trigonal AsCsO6Te [P312]; r2SCAN (remark: without LO-TO splitting); ω_max(Γ) 720 1/cm
K2Pb2O3 [I213]; an optimally tuned hybrid (PBE-based); tuned amount of Fock exchange in the short range 24.0 %; spread of the WF selected for tuning 4.30 Å²
MgRh4Al3 [Im-3m]; r2SCAN; cell volume per atom 13.4 A^3/atom
tetragonal AlLiS2 [I-42d]; r²SCAN, harmonic; min. optical phonon freq. at Γ (DFT-r2SCAN, neg. if imag.) 139 1/cm; highest optical phonon frequency at the Gamma point calculated with r2SCAN without LO/TO splitting 441 1/cm; r2SCAN frequency of the softest cell-doubling mode (imaginary shown as negative) 78 1/cm; max. imag. phonon freq. (r2SCAN, listed as negative, 0 if none) 0 1/cm; phonon cutoff frequency from r2SCAN 523 1/cm; average phonon frequency (r2SCAN) 292 1/cm